First-principles data

compound; theory; remark; first-neighbor distance to Ag at the foot of the step [Å]; Bader charge at the step's foot [e]; size of the Hirshfeld local spin moment at the step foot [μ_B]
one W adatom at the triangular-microfaceted B step of the Ag(111) surface; r²SCAN+rVV10; the adatom is metastable, as it's lower once it enters or rearranges the surface; 2.76; 0.33; 3.85